First-principles data

compound & symmetry & system & theory & VBM depth below vacuum [eV] \\
\hline
Ag$_2$Al$_2$Se$_3$S & C2 & (110)-oriented surface, terminated by S over Al, from the bulk band edges & r2SCAN & 6.15 \\
BaMgF$_4$ (barium magnesium tetrafluoride) & Cmc2$_1$ & (100)-oriented surface, terminated by BaMgF$_4$ over BaMgF$_4$, from the bulk band edges & HSE06 & 8.56 \\
Ba$_3$Zn$_6$Si$_4$TeO$_{20}$ & C2/m & (100)-oriented surface, terminated by 2 O over O, from the bulk band edges & HSE06 & 8.26 \\
MoSeS (molybdenum sulfoselenide) & P-3m1 & (0001)-oriented surface, terminated by S over Mo, from the bulk band edges & HSE06 & 5.80 \\
Li2O & Fm-3m & (110) surface, ending in half a plane of Li2O over Li2O, from the bulk band edges & HSE06 & 5.70 \\
La₆OsI₁₀(010) & P1̄, no. 2 & I-terminated, with I and LaI beneath, from the bulk band edges & r2SCAN+rVV10 & 4.07 \\
Mg$_2$CdZn$_2$Se$_5$ & Imm2 & (010)-oriented surface, terminated by MgSe over MgSe, from the bulk band edges & r2SCAN+rVV10 & 5.92 \\
Ba$_2$SrIrO$_6$ & C2/m & (11-1)-oriented surface, terminated by O over 2 Ba, from the bulk band edges & r2SCAN & 3.73 \\
Sr$_6$Sc$_2$Al$_4$O$_{15}$ & C2 & (100)-oriented surface, terminated by Sr over O, from the bulk band edges & r2SCAN & 2.75 \\
InPS4 & I-4 & (112) surface, ending in S over InP, from the bulk band edges & r2SCAN & 6.46 \\
Sr5Al2As6 & Pbam & (110) surface, ending in Al over As, from the bulk band edges & r2SCAN+rVV10 & 4.38 \\
SnF$_4$ (stannic fluoride) & I4$_1$/amd & (112)-oriented surface, terminated by F over F and Sn, from the bulk band edges & HSE06 & 12.07 \\
C$_{10}$H$_{14}$CdN$_4$O$_4$ & P-1 & (021)-oriented surface, terminated by N over H, from the bulk band edges & HSE06 & 7.32 \\
tetragonal palladium monosulfide & - & (100)-oriented surface, terminated by Pd over 2 S, from the bulk band edges & r2SCAN & 6.10 \\
Ba2CaWN4 & Fddd & (001) surface, ending in Ba over Ca, from the bulk band edges & r2SCAN & 2.78 \\
LaCrSe3 & Pnma & (001) surface, ending in Se over La, from the bulk band edges & HSE06 & 4.67 \\
La$_4$O$_4$Se$_2$S & Amm2 & (010)-oriented surface, terminated by S (out of La$_4$O$_4$Se$_2$S) over La$_4$O$_4$S (out of La$_4$O$_4$Se$_2$S) and La$_4$O$_4$Se$_2$S, from the bulk band edges & HSE06 & 5.31 \\
MnO(SO$_4$) & C2/c & (11-1)-oriented surface, terminated by O over Mn, from the bulk band edges & HSE06 & 7.97 \\
defect zinc-blende Si$_3$P$_4$ & - & (100)-oriented surface, terminated by a half-occupied layer of Si over 2 P, from the bulk band edges & r2SCAN & 5.31 \\
Cd$_4$Te$_3$S & Pmn2$_1$ & (100)-oriented surface, terminated by Cd over 2 Te, from the bulk band edges & HSE06 & 5.85 \\
Ba$_2$SrBN$_3$ & P4/mmm & (110)-oriented surface, terminated by Ba$_2$SrBN$_3$ over Ba$_2$SrBN$_3$, from the bulk band edges & r2SCAN & 2.26 \\
HgCN$_2$ (mercuric cyanamide) & P2$_1$/c & (001)-oriented surface, terminated by N over N and C, from the bulk band edges & HSE06 & 5.70 \\
Ba2P7Cl & P21/m & (100) surface, ending in Cl over Ba and 2 P, from the bulk band edges & HSE06 & 5.12 \\
AgP2 & P21/c & (10-1) surface, ending in P over P and Ag, from the bulk band edges & r2SCAN & 5.26 \\
y-YPS & - & (011)-oriented surface, terminated by O over O, from the bulk band edges & HSE06 & 8.92 \\
MgZnO$_2$ & R-3m & (10-17)-oriented surface, terminated by a half-occupied layer of Zn over O, from the bulk band edges & r2SCAN & 5.35 \\
CaBiRuO$_6$ & P-31c & (2-1-12)-oriented surface, terminated by O over a half-occupied layer of CaO$_2$ and O, from the bulk band edges & HSE06 & 7.06 \\
Cu$_2$CdSiSe$_3$S & Cm & (11-2)-oriented surface, terminated by Cu over S, from the bulk band edges & HSE06 & 5.78 \\
V$_2$S$_3$ (divanadium trisulfide) & P2$_1$/m & (10-1)-oriented surface, terminated by S over S and V, from the bulk band edges & r2SCAN & 5.30 \\
LaAsS$_3$ & Pna2$_1$ & (010)-oriented surface, terminated by S over 2 S, from the bulk band edges & HSE06 & 6.03 \\
MgGa$_2$F$_6$ & C2/c & (11-1)-oriented surface, terminated by F (out of MgF) over Mg (out of MgF) and 3 F, from the bulk band edges & HSE06 & 8.74 \\
SrCa$_3$Sn$_2$ & Pmc2$_1$ & (010)-oriented surface, terminated by Sr over Sn, from the bulk band edges & r2SCAN & 2.47 \\